Relaxed structures from a DFT study of these cases:
- MoCl5 adsorbed on a full inhibitor layer of p-toluidine (bound by toluidine → C7H8N* + ½ H2; 5.6 per nm²) on bare TiN(100)
- the reaction MoCl5 → MoCl4* + Cl* at a full inhibitor layer of p-toluidine (bound by toluidine → C7H8N* + ½ H2; 5.6 per nm²) on bare TiN(100)
- the reaction [C7H8N]* + MoCl5 → Cl* + [C7H8N]MoCl4 at a full inhibitor layer of p-toluidine (bound by toluidine → C7H8N* + ½ H2; 5.6 per nm²) on bare TiN(100)
- MoCl5 adsorbed on a full inhibitor layer of p-toluidine (bound by toluidine → C7H8N* + ½ H2; 5.6 per nm²), less one molecule per cell, on bare TiN(100)
- the reaction [C7H8N]* + MoCl5 → Cl* + [C7H8N]MoCl4* at a full inhibitor layer of p-toluidine (bound by toluidine → C7H8N* + ½ H2; 5.6 per nm²), less one molecule per cell, on bare TiN(100)
- the reaction MoCl5 → MoCl4* + Cl* at a full inhibitor layer of p-toluidine (bound by toluidine → C7H8N* + ½ H2; 5.6 per nm²), less one molecule per cell, on bare TiN(100)

They can include metastable forms and reference structures, such as a clean host or a free molecule. Learned potentials proposed many of the starting structures, and made any amorphous part.

A slab (C63Cl5H72MoN89Ti80, net moment 1.8 μB), relaxed in r2SCAN+rVV10 with the first 80 atoms held:
310
Lattice="13.3585 0 0 0 13.3585 0 0 0 32.5" pbc="T T F"
N 0 0 6
N 6.679 0 6
Ti 4.676 0.668 6
Ti 11.355 0.668 6
N 2.672 1.336 6
N 9.351 1.336 6
Ti 0.668 2.004 6
Ti 7.347 2.004 6
N 5.343 2.672 6
N 12.023 2.672 6
Ti 3.34 3.34 6
Ti 10.019 3.34 6
N 1.336 4.008 6
N 8.015 4.008 6
Ti 6.011 4.676 6
Ti 12.691 4.676 6
N 4.008 5.343 6
N 10.687 5.343 6
Ti 2.004 6.011 6
Ti 8.683 6.011 6
N 0 6.679 6
N 6.679 6.679 6
Ti 4.676 7.347 6
Ti 11.355 7.347 6
N 2.672 8.015 6
N 9.351 8.015 6
Ti 0.668 8.683 6
Ti 7.347 8.683 6
N 5.343 9.351 6
N 12.023 9.351 6
Ti 3.34 10.019 6
Ti 10.019 10.019 6
N 1.336 10.687 6
N 8.015 10.687 6
Ti 6.011 11.355 6
Ti 12.691 11.355 6
N 4.008 12.023 6
N 10.687 12.023 6
Ti 2.004 12.691 6
Ti 8.683 12.691 6
Ti 0 0 8.112
Ti 6.679 0 8.112
N 4.676 0.668 8.112
N 11.355 0.668 8.112
Ti 2.672 1.336 8.112
Ti 9.351 1.336 8.112
N 0.668 2.004 8.112
N 7.347 2.004 8.112
Ti 5.343 2.672 8.112
Ti 12.023 2.672 8.112
N 3.34 3.34 8.112
N 10.019 3.34 8.112
Ti 1.336 4.008 8.112
Ti 8.015 4.008 8.112
N 6.011 4.676 8.112
N 12.691 4.676 8.112
Ti 4.008 5.343 8.112
Ti 10.687 5.343 8.112
N 2.004 6.011 8.112
N 8.683 6.011 8.112
Ti 0 6.679 8.112
Ti 6.679 6.679 8.112
N 4.676 7.347 8.112
N 11.355 7.347 8.112
Ti 2.672 8.015 8.112
Ti 9.351 8.015 8.112
N 0.668 8.683 8.112
N 7.347 8.683 8.112
Ti 5.343 9.351 8.112
Ti 12.023 9.351 8.112
N 3.34 10.019 8.112
N 10.019 10.019 8.112
Ti 1.336 10.687 8.112
Ti 8.015 10.687 8.112
N 6.011 11.355 8.112
N 12.691 11.355 8.112
Ti 4.008 12.023 8.112
Ti 10.687 12.023 8.112
N 2.004 12.691 8.112
N 8.683 12.691 8.112
Ti 4.681 0.667 10.237
Ti 11.348 0.65 10.246
N 9.35 1.336 10.244
Ti 0.661 2.004 10.229
Ti 7.352 2.02 10.235
N 5.342 2.672 10.24
Ti 3.337 3.328 10.239
Ti 10.037 3.331 10.238
N 1.338 4.007 10.24
Ti 5.996 4.679 10.226
Ti 12.693 4.671 10.227
N 10.689 5.342 10.237
Ti 2.008 6.011 10.241
Ti 8.671 5.966 10.222
N 6.679 6.678 10.231
Ti 11.395 7.338 10.215
Ti 4.677 7.351 10.229
N 2.672 8.017 10.241
N 9.352 8.012 10.247
Ti 0.668 8.688 10.241
Ti 7.31 8.692 10.215
N 12.024 9.351 10.238
Ti 3.34 10.02 10.235
Ti 10.038 10.054 10.221
N 8.016 10.686 10.235
Ti 12.705 11.345 10.245
Ti 6.008 11.355 10.235
N 4.006 12.025 10.241
Ti 2.004 12.698 10.233
Ti 8.667 12.698 10.226
N 13.357 13.357 10.242
N 6.676 0.005 10.25
N 2.672 1.336 10.255
N 12.021 2.665 10.253
N 8.017 4.001 10.253
N 4.003 5.343 10.255
N 0.011 6.678 10.253
N 5.338 9.356 10.251
N 1.338 10.687 10.256
N 10.687 12.026 10.261
Ti 9.358 1.336 12.242
Ti 5.338 2.667 12.235
Ti 1.347 4.006 12.232
Ti 10.691 5.34 12.232
Ti 6.683 6.686 12.224
Ti 2.676 8.014 12.238
Ti 9.357 8.011 12.211
Ti 12.028 9.341 12.243
Ti 8.006 10.675 12.221
Ti 4.014 12.023 12.235
Ti 13.346 13.35 12.236
N 4.685 0.666 12.336
N 0.653 2.009 12.297
N 7.348 2.027 12.316
N 3.334 3.323 12.35
N 10.041 3.334 12.343
N 6 4.684 12.29
N 12.695 4.685 12.297
N 2.027 6.002 12.346
N 8.691 6.006 12.338
N 4.681 7.369 12.299
N 11.337 7.355 12.323
N 0.671 8.671 12.333
N 7.369 8.673 12.338
N 3.333 10.026 12.322
N 10.016 9.994 12.33
N 6.01 11.344 12.33
N 2.005 12.706 12.308
N 8.661 12.699 12.292
N 11.347 0.644 12.352
N 12.706 11.346 12.352
Ti 13.331 6.681 12.541
Ti 6.686 0.027 12.564
Ti 2.642 1.335 12.581
Ti 12.037 2.695 12.574
Ti 8.002 4.025 12.554
Ti 4.034 5.368 12.559
Ti 5.347 9.36 12.578
Ti 1.348 10.708 12.591
Ti 10.638 12.001 12.553
H 7.835 6.688 14.409
N 6.823 0.098 14.487
N 2.436 1.195 14.514
N 12.266 2.735 14.5
N 7.837 3.989 14.501
N 4.33 5.469 14.488
N 13.188 6.573 14.476
H 2.321 7.273 14.511
H 12.629 9.231 14.464
N 5.322 9.273 14.51
N 1.556 10.76 14.524
N 10.326 11.789 14.485
H 10.138 1.115 14.575
H 5.025 2.15 14.584
H 2.158 3.887 14.615
H 4.694 11.909 14.593
H 12.939 12.609 14.638
H 10.47 4.768 14.67
H 2.459 0.213 14.79
H 12.993 2.069 14.76
H 7.789 3.03 14.845
H 5.093 4.861 14.781
H 0.019 5.628 14.81
H 5.491 8.311 14.806
H 2.329 10.154 14.797
H 10.388 10.812 14.762
H 7.504 12.761 14.791
C 7.674 6.261 15.395
C 12.421 8.703 15.397
C 9.934 0.606 15.516
C 5.488 1.87 15.531
C 2.842 7.141 15.458
C 12.772 7.351 15.529
C 6.392 0.801 15.593
C 2.196 1.976 15.629
C 2.044 3.369 15.566
C 11.845 3.401 15.633
C 10.913 4.446 15.611
C 7.68 4.865 15.554
C 3.879 6.205 15.564
C 5.063 10.045 15.627
C 1.057 11.393 15.649
C 4.696 11.395 15.553
C 0.047 12.364 15.591
C 10.021 12.566 15.586
H 7.667 8.185 16.332
H 11.856 10.511 16.377
C 7.616 7.112 16.491
H 1.501 8.451 16.472
C 12.036 9.453 16.5
H 9.655 2.443 16.569
H 4.353 3.317 16.617
H 1.751 5.189 16.641
C 2.332 7.769 16.585
H 4.159 13.166 16.611
H 12.132 0.333 16.672
C 9.733 1.367 16.658
C 5.068 2.508 16.69
C 1.865 4.116 16.72
H 9.825 5.892 16.739
C 4.422 12.121 16.701
C 12.913 12.948 16.748
C 10.496 5.047 16.788
C 4.412 5.985 16.847
C 12.757 6.817 16.829
C 6.827 0.404 16.866
C 2.132 1.383 16.901
H 13.084 2.228 16.925
C 12.343 3.014 16.886
C 7.576 4.376 16.87
C 5.152 9.474 16.906
H 9.835 10.896 16.94
C 1.542 11.049 16.922
C 9.841 11.977 16.853
H 7.475 12.898 16.939
H 2.216 0.308 16.978
H 7.598 3.306 17.029
H 5.23 5.287 16.954
H 13.07 5.79 16.965
H 5.419 8.43 16.989
H 2.336 10.319 16.998
C 7.516 6.621 17.795
C 11.975 8.902 17.78
C 9.669 0.785 17.925
C 5.531 2.125 17.95
C 2.82 7.503 17.865
C 12.371 7.57 17.916
C 6.421 1.054 18.012
C 1.971 2.142 18.046
C 1.84 3.527 17.985
C 10.951 4.62 18.038
C 7.481 5.233 17.95
C 3.887 6.608 17.963
C 4.873 10.209 18.042
C 4.495 11.548 17.971
C 0.033 12.596 18.012
C 9.724 12.753 17.991
C 11.9 3.602 18.054
C 1.03 11.625 18.07
H 7.977 8.468 18.8
H 1.278 8.628 18.846
H 11.567 10.764 18.762
H 9.024 2.563 18.934
H 7.404 4.815 18.949
H 4.316 6.391 18.938
H 12.391 7.125 18.905
H 6.787 0.714 18.975
H 1.928 1.641 19.008
H 12.311 3.272 19.002
H 4.74 3.834 18.988
H 0.974 5.187 19.042
C 7.443 7.535 18.974
H 4.952 9.731 19.012
C 11.542 9.697 18.971
H 1.428 11.325 19.033
H 9.636 12.266 18.953
H 3.578 13.205 18.987
H 12.726 0.966 19.095
H 10.09 6.254 19.146
C 2.236 8.162 19.076
C 9.503 1.609 19.162
C 5.094 2.824 19.2
C 1.65 4.348 19.223
H 6.407 7.808 19.201
C 4.191 12.331 19.209
C 10.477 5.249 19.312
H 10.526 9.436 19.285
C 12.873 13.254 19.253
H 2.9 8.94 19.463
H 10.471 1.836 19.619
H 2.598 4.774 19.566
H 11.906 12.847 19.559
H 4.276 2.285 19.688
Cl 7.414 11 19.738
H 5.108 12.681 19.692
H 9.673 4.661 19.767
H 12.18 9.502 19.836
H 8.912 1.089 19.917
H 5.909 2.873 19.926
H 7.855 7.075 19.873
H 2.085 7.442 19.884
H 3.67 11.716 19.947
H 1.249 3.747 20.04
H 11.279 5.302 20.051
H 0.202 13.116 20.09
Cl 7.154 0.162 21.752
Cl 9.188 9.221 21.82
Mo 8.196 11.371 21.837
Cl 10.234 12.345 21.979
Cl 6.97 10.837 23.642

A slab (C63Cl5H72MoN89Ti80, net moment 1.8 μB), relaxed in r2SCAN+rVV10 with the first 80 atoms held:
310
Lattice="13.3585 0 0 0 13.3585 0 0 0 32.5" pbc="T T F"
N 0 0 6
N 6.679 0 6
Ti 4.676 0.668 6
Ti 11.355 0.668 6
N 2.672 1.336 6
N 9.351 1.336 6
Ti 0.668 2.004 6
Ti 7.347 2.004 6
N 5.343 2.672 6
N 12.023 2.672 6
Ti 3.34 3.34 6
Ti 10.019 3.34 6
N 1.336 4.008 6
N 8.015 4.008 6
Ti 6.011 4.676 6
Ti 12.691 4.676 6
N 4.008 5.343 6
N 10.687 5.343 6
Ti 2.004 6.011 6
Ti 8.683 6.011 6
N 0 6.679 6
N 6.679 6.679 6
Ti 4.676 7.347 6
Ti 11.355 7.347 6
N 2.672 8.015 6
N 9.351 8.015 6
Ti 0.668 8.683 6
Ti 7.347 8.683 6
N 5.343 9.351 6
N 12.023 9.351 6
Ti 3.34 10.019 6
Ti 10.019 10.019 6
N 1.336 10.687 6
N 8.015 10.687 6
Ti 6.011 11.355 6
Ti 12.691 11.355 6
N 4.008 12.023 6
N 10.687 12.023 6
Ti 2.004 12.691 6
Ti 8.683 12.691 6
Ti 0 0 8.112
Ti 6.679 0 8.112
N 4.676 0.668 8.112
N 11.355 0.668 8.112
Ti 2.672 1.336 8.112
Ti 9.351 1.336 8.112
N 0.668 2.004 8.112
N 7.347 2.004 8.112
Ti 5.343 2.672 8.112
Ti 12.023 2.672 8.112
N 3.34 3.34 8.112
N 10.019 3.34 8.112
Ti 1.336 4.008 8.112
Ti 8.015 4.008 8.112
N 6.011 4.676 8.112
N 12.691 4.676 8.112
Ti 4.008 5.343 8.112
Ti 10.687 5.343 8.112
N 2.004 6.011 8.112
N 8.683 6.011 8.112
Ti 0 6.679 8.112
Ti 6.679 6.679 8.112
N 4.676 7.347 8.112
N 11.355 7.347 8.112
Ti 2.672 8.015 8.112
Ti 9.351 8.015 8.112
N 0.668 8.683 8.112
N 7.347 8.683 8.112
Ti 5.343 9.351 8.112
Ti 12.023 9.351 8.112
N 3.34 10.019 8.112
N 10.019 10.019 8.112
Ti 1.336 10.687 8.112
Ti 8.015 10.687 8.112
N 6.011 11.355 8.112
N 12.691 11.355 8.112
Ti 4.008 12.023 8.112
Ti 10.687 12.023 8.112
N 2.004 12.691 8.112
N 8.683 12.691 8.112
Ti 4.681 0.667 10.237
Ti 11.349 0.65 10.246
N 9.35 1.337 10.243
Ti 0.66 2.005 10.229
Ti 7.352 2.021 10.236
N 5.342 2.672 10.239
Ti 3.337 3.328 10.239
Ti 10.038 3.332 10.238
N 1.338 4.007 10.239
Ti 5.996 4.679 10.226
Ti 12.693 4.672 10.228
N 10.689 5.342 10.237
Ti 2.008 6.01 10.241
Ti 8.671 5.966 10.223
N 6.679 6.678 10.231
Ti 11.394 7.338 10.215
Ti 4.677 7.351 10.228
N 2.672 8.017 10.24
N 9.352 8.012 10.247
Ti 0.668 8.687 10.24
Ti 7.31 8.693 10.215
N 12.024 9.351 10.237
Ti 3.34 10.02 10.234
Ti 10.038 10.053 10.221
N 8.016 10.687 10.235
Ti 12.704 11.346 10.245
Ti 6.009 11.355 10.235
N 4.006 12.025 10.24
Ti 2.004 12.698 10.232
Ti 8.667 12.698 10.226
N 13.357 13.357 10.241
N 6.676 0.005 10.251
N 2.672 1.336 10.254
N 12.021 2.666 10.253
N 8.017 4.002 10.254
N 4.003 5.343 10.254
N 0.011 6.677 10.253
N 5.338 9.356 10.25
N 1.338 10.687 10.256
N 10.687 12.026 10.261
Ti 9.358 1.337 12.241
Ti 5.337 2.668 12.234
Ti 1.347 4.006 12.232
Ti 10.691 5.341 12.233
Ti 6.683 6.686 12.223
Ti 2.675 8.014 12.236
Ti 9.356 8.01 12.212
Ti 12.029 9.341 12.241
Ti 8.006 10.675 12.222
Ti 4.015 12.023 12.234
Ti 13.346 13.35 12.236
N 4.686 0.666 12.338
N 0.653 2.009 12.297
N 7.348 2.028 12.315
N 3.334 3.323 12.35
N 10.041 3.334 12.344
N 5.999 4.685 12.29
N 12.695 4.686 12.298
N 2.027 6.003 12.349
N 8.689 6.007 12.344
N 4.68 7.37 12.299
N 11.338 7.356 12.325
N 0.67 8.67 12.334
N 7.368 8.674 12.339
N 3.332 10.026 12.32
N 10.016 9.994 12.331
N 6.01 11.344 12.333
N 2.005 12.706 12.306
N 8.662 12.699 12.293
N 11.347 0.644 12.353
N 12.706 11.346 12.352
Ti 13.332 6.681 12.547
Ti 6.686 0.028 12.564
Ti 2.643 1.335 12.58
Ti 12.037 2.694 12.575
Ti 8.002 4.028 12.556
Ti 4.032 5.369 12.563
Ti 5.346 9.36 12.58
Ti 1.349 10.707 12.586
Ti 10.639 12 12.554
N 6.836 0.096 14.486
N 2.441 1.186 14.511
N 12.27 2.732 14.499
N 7.838 3.985 14.501
N 4.331 5.462 14.489
N 13.191 6.562 14.481
H 7.818 6.69 14.453
H 12.629 9.218 14.495
N 5.31 9.263 14.511
N 1.559 10.758 14.518
N 10.335 11.781 14.486
H 10.15 1.105 14.593
H 5.029 2.139 14.601
H 2.167 3.879 14.637
H 2.327 7.278 14.569
H 4.729 11.909 14.611
H 12.936 12.602 14.636
H 10.473 4.763 14.69
H 2.465 0.203 14.78
H 13.002 2.068 14.752
H 7.79 3.021 14.832
H 5.099 4.852 14.765
H 0.013 5.611 14.803
H 5.457 8.296 14.801
H 2.334 10.152 14.791
H 10.4 10.802 14.757
H 7.526 12.764 14.782
C 7.674 6.244 15.434
C 12.452 8.688 15.432
C 9.946 0.591 15.531
C 5.493 1.853 15.546
C 2.848 7.112 15.51
C 12.796 7.334 15.548
C 6.403 0.789 15.598
C 2.205 1.958 15.633
C 2.054 3.352 15.583
C 11.85 3.389 15.639
C 10.918 4.432 15.628
C 7.686 4.844 15.57
C 3.887 6.174 15.584
C 5.051 10.03 15.632
C 1.059 11.388 15.642
C 4.71 11.387 15.566
C 0.046 12.356 15.588
C 10.03 12.55 15.593
H 7.654 8.15 16.407
H 11.904 10.49 16.437
C 7.615 7.073 16.546
C 12.091 9.431 16.548
H 9.672 2.42 16.596
H 4.352 3.283 16.646
H 1.533 8.414 16.57
H 4.194 13.156 16.636
H 12.129 0.317 16.675
C 9.747 1.344 16.678
C 5.071 2.478 16.711
C 1.875 4.087 16.744
H 1.763 5.161 16.677
C 2.357 7.719 16.657
C 4.436 12.106 16.718
C 12.912 12.934 16.748
C 10.506 5.026 16.812
H 9.834 5.871 16.771
C 12.789 6.785 16.842
C 6.843 0.383 16.867
C 2.139 1.353 16.899
H 13.095 2.207 16.917
C 12.354 2.993 16.887
C 7.588 4.331 16.875
H 5.266 5.238 16.932
C 4.442 5.932 16.852
C 5.105 9.443 16.905
H 9.844 10.871 16.934
C 1.549 11.045 16.913
C 9.85 11.953 16.855
H 7.495 12.88 16.931
H 2.224 0.277 16.964
H 7.612 3.258 17.014
H 13.085 5.751 16.962
H 5.346 8.39 16.978
H 2.348 10.319 16.983
C 7.524 6.556 17.842
C 12.052 8.871 17.824
C 9.678 0.754 17.941
C 2.869 7.43 17.923
C 12.429 7.532 17.942
C 6.435 1.021 18.019
C 5.538 2.087 17.967
C 1.847 3.485 18.004
C 7.496 5.167 17.972
C 3.939 6.537 17.989
C 4.816 10.168 18.045
C 4.479 11.518 17.984
C 0.035 12.583 18.01
C 9.729 12.722 17.998
C 1.976 2.099 18.051
C 11.916 3.572 18.06
C 10.967 4.591 18.056
C 1.04 11.62 18.063
H 11.489 10.708 18.779
H 4.397 6.316 18.949
H 12.442 7.072 18.924
H 1.818 9.004 18.943
H 6.803 0.674 18.979
H 1.929 1.589 19.007
H 8.998 2.513 18.959
H 12.332 3.235 19.004
H 4.723 3.776 19.018
H 7.422 4.73 18.962
C 7.464 7.451 19.037
H 8.222 8.235 18.999
H 4.849 9.673 19.01
C 11.666 9.665 19.032
H 1.448 11.33 19.025
H 9.635 12.228 18.957
H 3.582 13.18 19.007
H 12.593 0.91 19.068
H 0.946 5.112 19.077
H 6.502 7.967 19.102
C 9.508 1.573 19.181
C 5.097 2.772 19.223
C 1.651 4.295 19.247
H 10.112 6.216 19.186
C 2.292 8.046 19.159
C 4.184 12.297 19.226
C 10.5 5.209 19.338
C 12.873 13.23 19.255
H 10.763 9.27 19.508
H 10.475 1.83 19.622
H 2.588 4.747 19.582
H 1.52 7.403 19.594
H 11.979 12.726 19.634
H 4.292 2.217 19.714
Cl 7.41 10.893 19.715
H 5.106 12.635 19.71
H 9.702 4.616 19.794
H 12.449 9.633 19.795
H 8.943 1.037 19.944
H 5.915 2.832 19.944
H 3.054 8.194 19.926
H 7.607 6.897 19.965
H 3.657 11.685 19.961
H 1.275 3.679 20.066
H 11.309 5.256 20.071
H 0.258 13.205 20.054
Cl 7.127 0.084 21.705
Cl 9.199 9.161 21.831
Mo 8.184 11.3 21.81
Cl 10.211 12.296 21.955
Cl 6.958 10.783 23.62

A slab (C63H72N89Ti80), relaxed in r2SCAN+rVV10 with the first 80 atoms held:
304
Lattice="13.3585 0 0 0 13.3585 0 0 0 27.5" pbc="T T F"
N 0 0 6
N 6.679 0 6
Ti 4.676 0.668 6
Ti 11.355 0.668 6
N 2.672 1.336 6
N 9.351 1.336 6
Ti 0.668 2.004 6
Ti 7.347 2.004 6
N 5.343 2.672 6
N 12.023 2.672 6
Ti 3.34 3.34 6
Ti 10.019 3.34 6
N 1.336 4.008 6
N 8.015 4.008 6
Ti 6.011 4.676 6
Ti 12.691 4.676 6
N 4.008 5.343 6
N 10.687 5.343 6
Ti 2.004 6.011 6
Ti 8.683 6.011 6
N 0 6.679 6
N 6.679 6.679 6
Ti 4.676 7.347 6
Ti 11.355 7.347 6
N 2.672 8.015 6
N 9.351 8.015 6
Ti 0.668 8.683 6
Ti 7.347 8.683 6
N 5.343 9.351 6
N 12.023 9.351 6
Ti 3.34 10.019 6
Ti 10.019 10.019 6
N 1.336 10.687 6
N 8.015 10.687 6
Ti 6.011 11.355 6
Ti 12.691 11.355 6
N 4.008 12.023 6
N 10.687 12.023 6
Ti 2.004 12.691 6
Ti 8.683 12.691 6
Ti 0 0 8.112
Ti 6.679 0 8.112
N 4.676 0.668 8.112
N 11.355 0.668 8.112
Ti 2.672 1.336 8.112
Ti 9.351 1.336 8.112
N 0.668 2.004 8.112
N 7.347 2.004 8.112
Ti 5.343 2.672 8.112
Ti 12.023 2.672 8.112
N 3.34 3.34 8.112
N 10.019 3.34 8.112
Ti 1.336 4.008 8.112
Ti 8.015 4.008 8.112
N 6.011 4.676 8.112
N 12.691 4.676 8.112
Ti 4.008 5.343 8.112
Ti 10.687 5.343 8.112
N 2.004 6.011 8.112
N 8.683 6.011 8.112
Ti 0 6.679 8.112
Ti 6.679 6.679 8.112
N 4.676 7.347 8.112
N 11.355 7.347 8.112
Ti 2.672 8.015 8.112
Ti 9.351 8.015 8.112
N 0.668 8.683 8.112
N 7.347 8.683 8.112
Ti 5.343 9.351 8.112
Ti 12.023 9.351 8.112
N 3.34 10.019 8.112
N 10.019 10.019 8.112
Ti 1.336 10.687 8.112
Ti 8.015 10.687 8.112
N 6.011 11.355 8.112
N 12.691 11.355 8.112
Ti 4.008 12.023 8.112
Ti 10.687 12.023 8.112
N 2.004 12.691 8.112
N 8.683 12.691 8.112
Ti 11.348 0.649 10.247
Ti 4.681 0.668 10.235
N 9.35 1.337 10.243
Ti 0.66 2.004 10.227
Ti 7.351 2.023 10.236
N 5.343 2.672 10.237
Ti 3.337 3.328 10.239
Ti 10.036 3.331 10.237
N 1.338 4.006 10.237
Ti 5.997 4.678 10.225
Ti 12.693 4.672 10.226
N 10.689 5.342 10.236
Ti 2.007 6.011 10.241
Ti 8.671 5.966 10.221
N 6.679 6.679 10.229
Ti 11.394 7.337 10.213
Ti 4.676 7.353 10.227
N 2.672 8.016 10.239
N 9.352 8.012 10.243
Ti 0.669 8.687 10.241
Ti 7.312 8.693 10.214
N 12.024 9.35 10.237
Ti 3.338 10.02 10.234
Ti 10.037 10.054 10.221
N 8.016 10.687 10.234
Ti 12.705 11.345 10.245
Ti 6.009 11.354 10.233
N 4.005 12.025 10.237
Ti 2.003 12.697 10.23
Ti 8.668 12.698 10.225
N 13.356 13.356 10.241
N 6.676 0.005 10.254
N 2.672 1.336 10.257
N 12.021 2.665 10.256
N 8.018 4.001 10.255
N 4.003 5.343 10.256
N 0.011 6.677 10.256
N 5.338 9.357 10.252
N 1.338 10.686 10.26
N 10.688 12.026 10.265
Ti 9.356 1.339 12.239
Ti 5.339 2.669 12.232
Ti 1.346 4.005 12.229
Ti 10.692 5.339 12.229
Ti 6.681 6.689 12.219
Ti 2.676 8.012 12.237
Ti 9.359 8.01 12.206
Ti 12.03 9.343 12.237
Ti 8.007 10.676 12.221
Ti 4.013 12.025 12.227
Ti 13.346 13.347 12.233
N 4.682 0.666 12.334
N 0.655 2.006 12.293
N 7.348 2.03 12.324
N 10.039 3.335 12.35
N 6.004 4.684 12.289
N 12.694 4.681 12.301
N 2.025 6.002 12.349
N 8.691 6.008 12.335
N 4.68 7.372 12.301
N 11.339 7.354 12.327
N 0.669 8.67 12.339
N 7.368 8.674 12.338
N 3.335 10.024 12.322
N 10.015 9.993 12.33
N 6.009 11.348 12.334
N 2.003 12.701 12.309
N 8.664 12.699 12.298
N 11.344 0.643 12.358
N 3.335 3.324 12.352
N 12.704 11.345 12.36
Ti 6.683 0.028 12.539
Ti 8.004 4.035 12.549
Ti 4.033 5.367 12.539
Ti 13.33 6.681 12.534
Ti 10.638 12.003 12.543
Ti 2.642 1.334 12.561
Ti 12.036 2.689 12.557
Ti 5.345 9.364 12.565
Ti 1.35 10.705 12.579
H 7.936 6.727 14.37
N 6.82 0.105 14.479
N 2.437 1.17 14.509
H 5.011 2.157 14.534
N 12.293 2.672 14.494
N 7.857 4.038 14.522
N 4.359 5.465 14.478
N 13.193 6.535 14.484
H 2.32 7.23 14.525
H 12.584 9.177 14.525
N 5.345 9.274 14.514
N 1.596 10.733 14.528
N 10.326 11.738 14.497
H 2.183 3.86 14.619
H 4.662 11.893 14.621
H 10.191 1.053 14.715
H 13.029 2.004 14.72
H 10.523 4.706 14.739
H 10.361 10.748 14.724
H 12.926 12.505 14.699
H 2.451 0.187 14.776
H 5.135 4.867 14.755
H 0.025 5.582 14.791
H 5.522 8.312 14.8
H 2.382 10.133 14.774
H 7.478 12.755 14.8
H 7.775 3.088 14.882
C 7.802 6.329 15.37
C 5.499 1.915 15.478
C 2.869 7.124 15.459
C 12.443 8.642 15.464
C 9.968 0.507 15.629
C 6.402 0.845 15.559
C 2.221 1.947 15.628
C 2.075 3.342 15.57
C 7.758 4.935 15.56
C 3.926 6.208 15.551
C 12.804 7.29 15.561
C 5.144 10.047 15.638
C 4.749 11.39 15.581
C 0.062 12.275 15.64
C 10.012 12.46 15.627
C 11.882 3.294 15.652
C 10.959 4.347 15.668
C 1.111 11.341 15.667
H 7.88 8.276 16.246
C 7.803 7.21 16.442
H 4.379 3.4 16.524
H 1.534 8.431 16.486
H 11.887 10.43 16.489
C 5.093 2.594 16.618
H 1.815 5.165 16.647
C 2.379 7.764 16.589
C 12.095 9.374 16.592
C 1.914 4.09 16.726
C 4.519 12.117 16.738
H 4.216 13.152 16.655
H 12.12 0.182 16.759
C 6.848 0.492 16.842
C 9.776 1.212 16.806
H 9.74 2.294 16.772
H 9.923 5.792 16.84
C 4.504 6.029 16.822
C 12.934 12.832 16.812
C 2.167 1.355 16.902
H 13.139 2.088 16.897
C 12.397 2.874 16.888
C 7.647 4.49 16.892
C 10.571 4.928 16.865
H 5.348 5.361 16.917
C 12.819 6.73 16.853
C 5.319 9.49 16.917
H 9.718 10.729 16.879
C 1.647 11.021 16.927
C 9.76 11.813 16.855
H 7.491 12.987 16.934
H 2.244 0.279 16.978
H 13.122 5.696 16.96
H 5.604 8.449 16.989
H 2.473 10.325 16.982
H 7.623 3.424 17.081
C 7.711 6.76 17.76
C 5.56 2.249 17.885
C 3.998 6.663 17.941
C 2.909 7.532 17.857
C 12.089 8.803 17.863
C 9.654 0.568 18.04
C 6.449 1.18 17.968
C 2.02 2.115 18.048
C 1.895 3.501 17.99
C 7.604 5.38 17.951
C 12.475 7.466 17.965
C 4.678 11.556 18.004
C 9.622 12.534 18.031
C 11.975 3.437 18.075
C 11.036 4.464 18.096
C 5.095 10.228 18.064
C 1.144 11.579 18.089
C 0.098 12.497 18.061
H 7.339 8.68 18.657
H 1.462 8.787 18.82
H 11.427 10.605 18.82
H 6.827 0.871 18.936
H 4.765 3.986 18.868
H 4.471 6.484 18.904
H 12.52 6.999 18.943
C 7.779 7.715 18.913
H 1.98 1.611 19.011
H 12.405 3.087 19.009
H 7.518 4.991 18.961
H 5.227 9.752 19.031
H 1.589 11.301 19.04
H 9.459 11.997 18.962
H 3.885 13.27 19.029
H 8.919 2.253 19.149
C 5.133 2.99 19.115
H 0.949 5.097 19.074
C 2.336 8.189 19.076
C 11.749 9.6 19.086
H 12.753 0.834 19.171
C 1.714 4.329 19.225
H 8.819 7.908 19.201
C 9.521 1.354 19.308
H 10.223 6.084 19.254
C 4.405 12.338 19.253
C 12.927 13.124 19.315
C 10.584 5.065 19.393
H 2.636 4.853 19.495
H 4.322 2.468 19.635
H 3.068 8.845 19.559
H 11.968 12.688 19.612
H 10.497 1.688 19.673
H 10.954 9.122 19.667
H 12.615 9.698 19.75
H 5.961 3.086 19.822
H 9.767 4.487 19.838
H 7.269 7.32 19.793
H 2.03 7.445 19.818
H 5.332 12.597 19.774
H 3.796 11.762 19.955
H 9.057 0.761 20.099
H 1.419 3.711 20.076
H 11.397 5.082 20.123
H 0.266 12.995 20.145
